DFT results

[DFT-r2SCAN] wurtzite AlN containing 4.17 at.% boron relative to total cations, (0001) epitaxial film, biaxial strain of +2%, alloy modelled by one Al₄₆B₂N₄₈ SQS, spatially uniform P reversal passing through hexagonal BN-like layers: Ps along c (ΔP/2) = 127.8 μC cm⁻²
[DFT-PBEsol] wurtzite GaN containing 16.7 at.% gadolinium relative to total cations, (0001) epitaxial film, biaxial strain of -2%, alloy modelled by one Ga₄₀Gd₈N₄₈ SQS, spatially uniform P reversal passing through hexagonal BN-like layers: Ps along c (ΔP/2) = 129.7 μC cm⁻²
[DFT-r2SCAN] wurtzite AlN, (0001) film at +3% biaxial strain, uniform polarization reversal through the layered hexagonal structure: Ps along c (ΔP/2) = 120.8 μC cm⁻²
[DFT-PBEsol] wurtzite ZnO with Mg on 33.3% of the cation sites, (0001) film at -2% biaxial strain, one quasi-random Zn32Mg16O48 cell, uniform polarization reversal through the layered hexagonal structure: Ps along c (ΔP/2) = 91.3 μC cm⁻²